At the harmonic transition-state theory on RPBE//rev-vdW-DF2 level, *CH3CH2OH → *CH3CH2O + *H on CH2CHCH2*-precovered Ru(0001), 2.9 CH2CHCH2* nm⁻² (1.02 nm² cell) shows a log10(k_rev/s⁻¹) at 300 °C, per site at unit coverages of 4.6.

According to harmonic transition-state theory on RPBE//rev-vdW-DF2, the reaction HCOOH* → HCO* + OH* on Ir(111) precovered with 1.9 (MeCp) per nm² (1.61 nm² cell) has a log10(k_rev/s⁻¹) at 300 °C, per site at unit coverages of 8.3.

According to harmonic transition-state theory on RPBE//rev-vdW-DF2, SiHCl3(ads) → SiHCl2(ads) + Cl(ads) over EtCp-precovered (1.9 per nm²) Ni/Si-terminated NiSi(111) (1.54 nm² cell) (remark: the layer rearranges into a higher form than its reference, and a lower one may exist) has a log10(k_rev/s⁻¹) at 300 °C, per site at unit coverages of -11.6 and a log10(sr) at 300 °C, with sr the reactive sticking coefficient without blocking by the layer of -18.7.

According to harmonic transition-state theory on r²SCAN+rVV10//rev-vdW-DF2, *CH3OH → *CH3O + *H on CH2CHCH2*-precovered Mo(321), 2.7 CH2CHCH2* nm⁻² (1.11 nm² cell) (remark: the same calculation in rev-vdW-DF2 missed its lab check on clean surfaces' barriers; the layer rearranges into a higher form than its reference, and a lower one may exist) has a log10(k_rev/s⁻¹) at 300 °C, per site at unit coverages of -4.7.

At the harmonic transition-state theory on RPBE//rev-vdW-DF2 level, the reaction SiClI2* → SiI2* + Cl* on Si-terminated C49-TiSi2(021) (axes a < c < b) (remark: an adsorbate has partly split; the surface itself rearranges) shows a log10(k_rev/s⁻¹) at 300 °C, per site at unit coverages of 1.9.

At the harmonic transition-state theory on r²SCAN+rVV10//rev-vdW-DF2 level, the reaction Si3H8* → SiH3SiHSiH3* + H* on Ni-terminated δ-Ni2Si(100) (axes b < a < c) precovered with 2.9 PF3 per nm² (1.05 nm² cell) (remark: the same calculation in rev-vdW-DF2 missed its lab check on clean surfaces' barriers; the layer rearranges into a higher form than its reference, and a lower one may exist; an adsorbate has partly split) shows a log10(k_rev/s⁻¹) at 300 °C, per site at unit coverages of 8.1.

At the harmonic transition-state theory on optB88-vdW//rev-vdW-DF2 level, the dissociation step SiI3N(CH3)2(a) → N(CH3)2(a) + SiI3(a) on the Si-terminated (10-11) slab of hexagonal MoSi2 (remark: the same calculation in rev-vdW-DF2 missed its lab check on barriers; the surface itself rearranges; an adsorbate has partly split) shows a log10(k_rev/s⁻¹) at 300 °C, per site at unit coverages of -6.7.

At the harmonic transition-state theory on rev-vdW-DF2 level, the reaction SiH2Cl2* → SiHCl2* + H* on Ru/Si-terminated CsCl-type RuSi(110) precovered with 16.5 Ru per nm² (0.97 nm² cell) (remark: this method missed its lab check on clean surfaces' barriers; the surface itself rearranges; the program warned about an electronic state; an adsorbed state may be short-lived; no saddle was found on the path; further bonds break past the saddle) shows a log10(k_rev/s⁻¹) at 300 °C, per site at unit coverages of -6.0.